{"compound": "Ba4Sn2Bi5", "space_group": "P2/m", "method": "AM05", "density of states within about 0.4 eV of the Fermi level [states/eV per atom]": 0.505}
{"compound": "HfZrAsP", "space_group": "P63mc", "system": "titanium-on-zirconium substitution (Ti_Zr), 1 in 8", "method": "OFR2", "density of states within about 0.4 eV of the Fermi level [states/eV per atom]": 0.297}
{"compound": "perovskite LaNiO3", "space_group": "R-3c", "system": "scandium-on-nickel substitution (Sc_Ni), 1 in 8", "method": "DFT (PBEsol)", "density of states within about 0.4 eV of the Fermi level [states/eV per atom]": 0.303, "spin polarisation near the Fermi level [%]": -5.11, "net spin moment of the cell [μB]": 0.955, "largest spin moment on one atom [μB]": 0.140}
{"compound": "Zr4AsSeS4", "space_group": "Cm", "method": "DFT-LDA", "density of states within about 0.4 eV of the Fermi level [states/eV per atom]": 0.430}
{"compound": "Mg4Zn3", "space_group": "P6/mmm", "system": "neutral zinc vacancy (V_Zn), 42-atom cell", "method": "rev-vdW-DF2", "density of states within about 0.4 eV of the Fermi level [states/eV per atom]": 0.326}
{"compound": "Mg3Ag4Al", "space_group": "I4/mmm", "system": "gold-on-magnesium substitution (Au_Mg) (14-fold site), 3.7% Au", "method": "DFT (PBEsol)", "density of states within about 0.4 eV of the Fermi level [states/eV per atom]": 0.231}
{"compound": "TiPdNiSn", "space_group": "F-43m", "method": "DFT-LDA", "density of states within about 0.4 eV of the Fermi level [states/eV per atom]": 0.701}
{"compound": "Nb7Mo5", "space_group": "Cmmm", "system": "V substituting for Mo (next to 4 Mo and 4 Nb), 1 in 10", "method": "BEEF-vdW", "density of states within about 0.4 eV of the Fermi level [states/eV per atom]": 0.942}
{"compound": "Pt5Pd", "space_group": "P4/mmm", "method": "SG4", "density of states within about 0.4 eV of the Fermi level [states/eV per atom]": 1.615}
{"compound": "Ta2Ni3Zn", "space_group": "P63/mmc", "method": "DFT (PBEsol)", "density of states within about 0.4 eV of the Fermi level [states/eV per atom]": 1.055, "shear modulus (Hill average) [GPa]": 105.7, "Young's modulus (Hill average) [GPa]": 274.0, "elastic constant C11 [GPa]": 381.9, "elastic constant C12 [GPa]": 136.9, "elastic constant C13 [GPa]": 141.2}
{"compound": "ScGe2", "space_group": "Cmcm", "system": "aluminum-on-germanium substitution (Al_Ge) (next to 2 Ge and 6 Sc), 1 in 36", "method": "r2SCAN meta-GGA", "density of states within about 0.4 eV of the Fermi level [states/eV per atom]": 0.386}
{"compound": "Mg5Rh6Bi", "space_group": "C2/m", "method": "DFT (PBEsol)", "density of states within about 0.4 eV of the Fermi level [states/eV per atom]": 0.388}
{"compound": "Nb14WPt", "space_group": "Cmmm", "system": "neutral C interstitial, 32-atom cell", "method": "HSE06 hybrid DFT", "density of states within about 0.4 eV of the Fermi level [states/eV per atom]": 0.739}
{"compound": "Ti5Si3", "space_group": "P63/mcm", "system": "cobalt-on-titanium substitution (Co_Ti) (15-fold site), 1 in 20", "method": "r2SCAN meta-GGA", "density of states within about 0.4 eV of the Fermi level [states/eV per atom]": 0.705}
{"compound": "Pt2AuCu9", "space_group": "P4/mmm", "system": "neutral Pt vacancy, 48-atom cell", "method": "DFT (PBEsol)", "density of states within about 0.4 eV of the Fermi level [states/eV per atom]": 0.341}
{"compound": "ScTaRuFe", "space_group": "F-43m", "system": "Nb substituting for Ta, 1 in 8", "method": "r2SCAN meta-GGA", "remark": "doubtful", "density of states within about 0.4 eV of the Fermi level [states/eV per atom]": 0.323}
{"compound": "ZrMoS2Te2", "space_group": "P3m1", "system": "niobium-on-molybdenum substitution (Nb_Mo), 1 in 4", "method": "SCAN+rVV10", "density of states within about 0.4 eV of the Fermi level [states/eV per atom]": 0.378}
{"compound": "Fe3O4", "space_group": "I41/amd", "system": "P substituting for O, 1 in 16", "method": "HSE06 hybrid DFT", "density of states within about 0.4 eV of the Fermi level [states/eV per atom]": 0.098, "spin polarisation near the Fermi level [%]": -73.44, "net spin moment of the cell [μB]": 47, "largest spin moment on one atom [μB]": 4.114}
{"compound": "Zr6N", "space_group": "C2/m", "system": "carbon-on-nitrogen substitution (C_N), 1 in 4", "method": "r²SCAN+SOC", "density of states within about 0.4 eV of the Fermi level [states/eV per atom]": 0.836}
{"compound": "MnAg8Cu2", "space_group": "C2/m", "method": "HISS", "density of states within about 0.4 eV of the Fermi level [states/eV per atom]": 0.228, "spin polarisation near the Fermi level [%]": -5.71, "largest spin moment on one atom [μB]": 4.636}
{"compound": "Nb2C", "space_group": "Pbcn", "system": "tantalum-on-niobium substitution (Ta_Nb), 1 in 16", "method": "r2SCAN meta-GGA", "density of states within about 0.4 eV of the Fermi level [states/eV per atom]": 0.468}
{"compound": "Pd2Al", "space_group": "Pnma", "system": "gold-on-palladium substitution (Au_Pd) (site 2 of 2), 1 in 16", "method": "SCAN", "density of states within about 0.4 eV of the Fermi level [states/eV per atom]": 0.337}
{"compound": "Ni6In2N", "space_group": "Fm-3m", "system": "neutral nickel vacancy (V_Ni), 36-atom cell", "method": "r2SCAN meta-GGA", "remark": "doubtful: the average over energy may be far from the value at the Fermi level itself, and can even change the other way", "density of states within about 0.4 eV of the Fermi level [states/eV per atom]": 0.578}
{"compound": "Ge6Si5C", "space_group": "Pm", "method": "HSEsol", "density of states within about 0.4 eV of the Fermi level [states/eV per atom]": 0.029}
{"compound": "ZrAuCu", "space_group": "P-6m2", "system": "lithium-on-copper substitution (Li_Cu), 1 in 12", "method": "DFT (PBEsol)", "density of states within about 0.4 eV of the Fermi level [states/eV per atom]": 0.609}
{"compound": "Ca2Y4Ag3", "space_group": "Amm2", "method": "HSE06 hybrid DFT", "density of states within about 0.4 eV of the Fermi level [states/eV per atom]": 0.664}
{"compound": "SrPt2In2", "space_group": "P-1", "method": "HISS", "density of states within about 0.4 eV of the Fermi level [states/eV per atom]": 0.382}
{"compound": "Pd9In2Sb", "space_group": "P4/mmm", "system": "Ag substituting for In, 1 in 8", "method": "HSE06 hybrid DFT", "density of states within about 0.4 eV of the Fermi level [states/eV per atom]": 0.411}
{"compound": "ScHfZn2", "space_group": "P4/mmm", "system": "neutral scandium vacancy (V_Sc), 32-atom cell", "method": "r2SCAN meta-GGA", "density of states within about 0.4 eV of the Fermi level [states/eV per atom]": 0.715}
{"compound": "SrPd4Bi2", "space_group": "I4/mcm", "method": "AM05", "density of states within about 0.4 eV of the Fermi level [states/eV per atom]": 0.497}
{"compound": "AuNiBi", "space_group": "F-43m", "system": "zinc-on-nickel substitution (Zn_Ni), 1 in 8", "method": "HSE06 hybrid DFT", "remark": "doubtful", "density of states within about 0.4 eV of the Fermi level [states/eV per atom]": 0.346}
{"compound": "Cu3GeTe4", "space_group": "I-42m", "method": "r2SCAN meta-GGA", "density of states within about 0.4 eV of the Fermi level [states/eV per atom]": 0.426}